Simulation summary

Within r2SCAN, under hydrostatic pressure, C40 CrSi2 (P6222) is found to have a bulk modulus under hydrostatic pressure of 216 GPa.